Calculated properties

Q: What does PET-MAD-S 1.6 (machine-learned potential) give for the (110) surface of Sc2CN (P4/mmm, no. 123) (11.5 Å thick film)?
A: The surface energy γ is 1.45 J m⁻².

Q: What does bond-order (force field) give for the (110) surface of CdZnTe2 (I-42d) (11.1 Å film)?
A: The surface energy γ is 0.65 J m⁻².

Task: estimate the DFT-LDA result for the (001) surface of BaAg2TiSe4 (I222, no. 23) (4.2 Å thick film) (remark: doubtful: it includes the strain energy of another functional's geometry).
Answer: surface energy γ 0.48 J m⁻²

Q: What does PBE+D3(BJ) give for the (11-20) surface of Ga2AlBAs4 (P3m1, no. 156) (7.7 Å thick film) (remark: doubtful: it includes the strain energy of another functional's geometry)?
A: The surface energy γ is 0.61 J m⁻².

Task: estimate the GGA-PBEsol result for the (11-20) surface of WSiC2 (P3m1, no. 156) (4.6 Å thick film).
Answer: surface energy γ 2.27 J m⁻²

Q: What does RPBE give for the (001) surface of B20 CoSi (6.6 Å thick film) (remark: doubtful: it includes the strain energy of another functional's geometry)?
A: The surface energy γ is 1.66 J m⁻².

Q: What does r²SCAN give for the (100) surface of Ta2Mo2CN (I-4m2, no. 119) (4.3 Å thick film)?
A: The surface energy γ is 2.14 J m⁻².

Task: estimate the SevenNet-l3i5 (machine-learned potential) result for the (100) surface of costibite CoSbS (Pmn21) (5.4 Å film).
Answer: surface energy γ 0.78 J m⁻²

Task: estimate the GGA-PBEsol result for the (001) surface of Rh3Te4 (C2/m, no. 12) (5.9 Å thick film).
Answer: surface energy γ 1.21 J m⁻²

Task: estimate the SevenNet-l3i5 (machine-learned potential) result for the (101) surface of Sc2Co (I4/mcm) (4.2 Å film).
Answer: surface energy γ 0.84 J m⁻²

Q: What does r²SCAN give for the (110) surface of BN (F-43m) (3.8 Å film)?
A: The surface energy γ is 3.22 J m⁻².

Task: estimate the r²SCAN result for the (10-11) surface of ThAg2 (P6/mmm, no. 191) (10.3 Å thick film).
Answer: surface energy γ 1.15 J m⁻²

Q: What does MEAM (force field) give for the (100) surface of D022 TiAl3 (I4/mmm) (11.5 Å film)?
A: The surface energy γ is 1.50 J m⁻².

Q: What does GGA-PBEsol give for the (11-20) surface of InBPAs (P3m1, no. 156) (5.6 Å thick film)?
A: The surface energy γ is 0.46 J m⁻².

Task: estimate the r2SCAN+SOC result for the (110) surface of Mo (6.7 Å thick film) (remark: doubtful: it includes the strain energy of another functional's geometry).
Answer: surface energy γ 3.16 J m⁻²
In the lab, Mo (bcc, Im-3m) shows a mean surface energy of 2.2 J/m².

Q: What does DFT-LDA give for the (001) surface of NiSb2 (Pnnm) (7.8 Å film)?
A: The surface energy γ is 1.26 J m⁻².

Q: What does GGA-PBE give for the (0001) surface of C40 TaSi2 (6.5 Å thick film) (remark: doubtful: it includes the strain energy of another functional's geometry)?
A: The surface energy γ is 2.36 J m⁻².

Q: What does PET-OMat-S (machine-learned potential) give for the (11-20) surface of β-MoB2 (R-3m, no. 166) (7.5 Å thick film)?
A: The surface energy γ is 3.05 J m⁻².

Q: What does SevenNet-0 (machine-learned potential) give for the (100) surface of TaWMo (I4mm, no. 107) (6.4 Å thick film)?
A: The surface energy γ is 3.53 J m⁻².

Q: What does PET-OMat-S (machine-learned potential) give for the (100) surface of tetragonal BaNi2As2 (I4/mmm, no. 139) (8.2 Å thick film)?
A: The surface energy γ is 0.53 J m⁻².

Task: estimate the optB88-vdW result for the (001) surface of NbAl12 (Im-3) (3.8 Å film) (remark: doubtful: it includes the strain energy of another functional's geometry).
Answer: surface energy γ 1.13 J m⁻²

Task: estimate the SevenNet-l3i5 (machine-learned potential) result for the (100) surface of CaMnO3 (Pnma, no. 62) (7.9 Å thick film) (remark: not the ground state).
Answer: surface energy γ 0.93 J m⁻²

Task: estimate the GGA-PBEsol result for the (111) surface of L12 PdPt3 (4.6 Å thick film) (remark: doubtful: it includes the strain energy of another functional's geometry).
Answer: surface energy γ 2.03 J m⁻²

Q: What does GGA-PBEsol give for the (11-20) surface of Ga2S3 (R-3, no. 148) (12.4 Å thick film) (remark: doubtful: it includes the strain energy of another functional's geometry)?
A: The surface energy γ is 0.16 J m⁻².

Task: estimate the PBE+D4 result for the (100) surface of BiCuSeO (P4/nmm, no. 129) (7.7 Å thick film) (remark: doubtful: it includes the strain energy of another functional's geometry).
Answer: surface energy γ 0.78 J m⁻²

Task: estimate the MACE-MPA-0 (machine-learned potential) result for the (010) surface of Hf2CuAl3 (Cm, no. 8) (4.3 Å thick film).
Answer: surface energy γ 1.48 J m⁻²

Q: What does GGA-PBEsol give for the (010) surface of PtNiGeSi (P21/m, no. 11) (7.2 Å thick film) (remark: doubtful: it includes the strain energy of another functional's geometry)?
A: The surface energy γ is 1.65 J m⁻².

Q: What does r²SCAN give for the (10-10) surface of Ga3AlIn2N6 (P31m) (4.9 Å film) (remark: doubtful: it includes the strain energy of another functional's geometry)?
A: The surface energy γ is 1.79 J m⁻².

Q: What does PET-OMat-S+D3(BJ) (machine-learned potential) give for the (11-20) surface of AlN (11.0 Å thick film)?
A: The surface energy γ is 2.73 J m⁻².

Q: What does PET-OMat-S (machine-learned potential) give for the (010) surface of CoNiRu (Imm2, no. 44) (7.1 Å thick film)?
A: The surface energy γ is 2.61 J m⁻².

Task: estimate the PW91 result for the (110) surface of SnSe2 (I-42d, no. 122) (10.2 Å thick film) (remark: doubtful: it includes the strain energy of another functional's geometry).
Answer: surface energy γ 0.46 J m⁻²

Task: estimate the GGA-PBEsol result for the (11-20) surface of MoSiC2 (R3m) (9.3 Å film) (remark: doubtful: it includes the strain energy of another functional's geometry).
Answer: surface energy γ 2.17 J m⁻²